CoPtNi3Al5 (space group I4mm) by DFT-PBEsol => density of states N(E) averaged over approximately EF ± 0.4 eV 0.505 states/eV per atom
Ta3TiMn8W4 (space group Pm-3m) by DFT-HSE06 => density of states N(E) averaged over approximately EF ± 0.4 eV 0.312 states/eV per atom
In9GaPb2 (space group P4/mmm) by DFT (LDA) => density of states N(E) averaged over approximately EF ± 0.4 eV 0.470 states/eV per atom
Pt7Ir (space group Fm-3m) by DFT-r2SCAN => density of states N(E) averaged over approximately EF ± 0.4 eV 1.388 states/eV per atom